{"compound": "tungsten carbide (WC)", "space_group": "P-6m2", "system": "interstitial H diffusion", "method": "r2SCAN+rVV10 on rescaled r2SCAN geometries", "remark": "not checked against measurements", "activation energy for migration along [001] neglecting zero-point energy [eV]": 0.71, "activation energy for migration parallel to [001] including r2SCAN zero-point energy [eV]": 0.59}